DFT results

| Formula | Symmetry | Case | Functional | Volume [Å³/atom] |
|---|---|---|---|---|
| cesium bismuthide | P6_3/mmc | - | PET-OMat-S (machine-learned potential) | 59.1 |
| MnFeNi6 | P4/mmm | (001) plane strained biaxially by -0.8% | MEAM (force field) | 11.2 |